Simulation summary

Within transition-state theory on r2SCAN+rVV10, H<sub>2</sub>O/porous graphene (one molecule, free-standing sheet, one C6 ring removed, 6 rim atoms with one H each) (remark: not checked against measurements; rough, by a factor of ten or more; no tunnelling) is found to have a log10 of the permeation rate per pore in s⁻¹ from the gas at 1 bar and 25 °C of -12.6, a base-10 logarithm of the per-pore translocation prefactor in s⁻¹ from the gas phase at 1 bar and 25 °C of 3.3, a log10 of the permeation rate per pore in s⁻¹ from the gas at 1 bar and 400 °C of -2.9 and a base-10 logarithm of the per-pore translocation prefactor in s⁻¹ from the gas phase at 1 bar and 400 °C of 4.2.

an isolated N<sub>2</sub> molecule on a freestanding monolayer of hexagonal BN with a four-atom nanopore (one nitrogen atom and its three neighbors missing) whose 6 rim atoms are replaced by oxygen was studied in transition-state theory on HSE06-D3(BJ) on r2SCAN+rVV10 geometries (remark: not checked against measurements; rough, by a factor of ten or more; no tunnelling), where its log10 of the permeation rate per pore in s⁻¹ from the gas at 1 bar and 25 °C equals -10.5 and its log10 of the permeation rate per pore in s⁻¹ from the gas at 1 bar and 400 °C equals -1.9.